formula	theory	remark	result
CoAl(111)/cubic ZrO$_2$(111)	r²SCAN+rVV10 with HSE06 band edges	this method failed a lab check: a barrier's change between two metals on one substrate	Φ$_{Bn}$ 1.58 eV; Φ$_{Bp}$ 3.41 eV
CuTe(001)/KBr(110), fit 3	r²SCAN+rVV10 with HSE06 band edges	this method failed a lab check: a barrier's change between two metals on one substrate	Φ$_{Bn}$ 3.51 eV; Φ$_{Bp}$ 2.01 eV
AlInP$_2$(001) [zincblende (100)] with a MnAs(10$\bar{1}$0) overlayer	r²SCAN+rVV10	-	shortest interfacial contact distance 2.38 Å; interface dipole (ID) 0.659 eV
ScPd$_3$(110)/Na$_2$S$_5$(110)	r²SCAN+rVV10 with HSE06 band edges	this method failed a lab check: a barrier's change between two metals on one substrate	Φ$_{Bn}$ 1.45 eV; Φ$_{Bp}$ 1.33 eV
ScRh$_3$(110)/KF(100), fit 2	r²SCAN+rVV10 with HSE06 band edges	this method failed a lab check: a barrier's change between two metals on one substrate	Φ$_{Bn}$ 1.34 eV; Φ$_{Bp}$ 7.06 eV
MoTe2 on Bi2Te3	HSE06 with r²SCAN's spin-orbit shift	unreliable, as it has next to no gap	calculated band gap E$_g$ of MoTe$_2$ 1.37 eV
Hf$_5$Ge$_3$(0001)/Be$_2$C(111)	r²SCAN+rVV10 with HSE06 band edges	this method failed a lab check: a barrier's change between two metals on one substrate	Φ$_{Bn}$ 1.01 eV; Φ$_{Bp}$ 0.898 eV
F-43m ZnTe(110) on Cmc21 Si2N2O(100)	r²SCAN+rVV10 with HSE06 band edges	-	VBM of ZnTe relative to Si$_2$N$_2$O 2.01 eV; CBM of ZnTe relative to Si$_2$N$_2$O -2.61 eV
FeAs$_2$(010) on Cu$_2$O(111)	r²SCAN+rVV10 with HSE06 band edges	-	VBM of FeAs$_2$ relative to Cu$_2$O 0.196 eV; CBM of FeAs$_2$ relative to Cu$_2$O -0.433 eV
TeO$_3$(11$\bar{2}$0) with a cubic CdS(110) overlayer	r²SCAN+rVV10	-	work of separation (WoS) 1.34 J m-2; shortest interfacial contact distance 1.67 Å; interface dipole (ID) -0.865 eV
Cu3Au(111) on La2SiO5(−101) (X1 oxyorthosilicate structure)	r²SCAN+rVV10 with HSE06 band edges	-	Φ$_{Bn}$ 3.04 eV
Mo(110) bonded to MgO(001) (rock salt type)	r²SCAN+rVV10	-	metal–substrate distance 2.60 Å
AlInAs$_2$(100) [zincblende (110)] on CdP$_2$(100)	r²SCAN+rVV10 with HSE06 band edges	-	VBM of AlInAs$_2$ relative to CdP$_2$ 0.251 eV; CBM of AlInAs$_2$ relative to CdP$_2$ -0.468 eV
Ta$_2$Se(001) with a TiSe(10$\bar{1}$0) overlayer	r²SCAN+rVV10	-	work of separation (WoS) 0.565 J m-2; shortest interfacial contact distance 3.06 Å; work function of TiSe minus that of Ta$_2$Se 0.206 eV
P-3m1 SrMg2Sb2(0001) on P63mc CdS(10-10)	r²SCAN+rVV10	-	work of separation (WoS) 0.798 J m-2; shortest interfacial contact distance 2.46 Å; interface dipole (ID) -1.45 eV
rhombohedral GeTe(11$\bar{2}$0) with a Bi$_2$Ru$_2$O$_7$(110) overlayer	r²SCAN+rVV10	-	shortest interfacial contact distance 1.84 Å; interface dipole (ID) 0.146 eV